Simulation summary

Formula; System; Method; Distance between Ba and its nearest neighbor Se in the +1 charge state [Å]; off-centre displacement of the Ba atom at charge +1 [Å]; Distance between Ba and its nearest neighbor Se in the -1 charge state [Å]; off-centre displacement of the Ba atom at charge -1 [Å]
alpha-arsenic selenide; Ba at the As position (Ba_As), occupying 4e with 3 Se neighbours at an average 2.42 Å; DD-RSH-CAM; 3.17; 1.05; 3.10; 0.83